Mg3La2Pd2 (C2/m); MACE-MPA-0 (machine-learned potential); lowest optical-branch frequency at the BZ center (negative for an imaginary mode) 65.12 cm⁻¹
rhombohedral InScS₂ (No. 166); PET-OMAD-S (machine-learned potential); lowest optical-branch frequency at the BZ center (negative for an imaginary mode) 51.39 cm⁻¹
hexagonal SnTa₄C₂P (No. 187); PET-MAD-S 1.6 (machine-learned potential); lowest optical-branch frequency at the BZ center (negative for an imaginary mode) 64.82 cm⁻¹
trigonal Sn₂Sc₆O (No. 164); MACE-MPA-0 (machine-learned potential); lowest optical-branch frequency at the BZ center (negative for an imaginary mode) 106.0 cm⁻¹
rhombohedral Cu₆Co (No. 166); PET-OMat-S (machine-learned potential); lowest optical-branch frequency at the BZ center (negative for an imaginary mode) 48.92 cm⁻¹
BaYCo4P4 (P4/mmm); r²SCAN; lowest optical-branch frequency at the BZ center (negative for an imaginary mode) 83.43 cm⁻¹
YTaN2 (P63/mmc); PBEsol; lowest optical-branch frequency at the BZ center (negative for an imaginary mode) 99.04 cm⁻¹
tetragonal Fe₂YGeP (No. 107); SevenNet-0 (machine-learned potential); lowest optical-branch frequency at the BZ center (negative for an imaginary mode) 113.0 cm⁻¹
rhombohedral Ga₃B₂NP₄ (No. 160); MACE-MPA-0 (machine-learned potential); lowest optical-branch frequency at the BZ center (negative for an imaginary mode) 57.43 cm⁻¹
monoclinic Sr₅N₂Se₂ (No. 12); MACE-MPA-0 (machine-learned potential); lowest optical-branch frequency at the BZ center (negative for an imaginary mode) 35.10 cm⁻¹
trigonal YBa₂S₃ (No. 164); PBEsol; lowest optical-branch frequency at the BZ center (negative for an imaginary mode) 78.20 cm⁻¹
monoclinic Ni₆CoFe₃ (No. 11); PET-OMat-S (machine-learned potential); lowest optical-branch frequency at the BZ center (negative for an imaginary mode) 108.2 cm⁻¹